DFT results

Ti3Nb2C2N3 [I4/mmm], (001) face, 10.8-Å-thick slab
functional: GGA-PBEsol
N(E) within ~0.2 eV of E_F: 0.367 states/eV per atom

Li2TeI6 [R-3], sheet, 1 layer
functional: HSE06+D3
electron affinity χ: 4.03 eV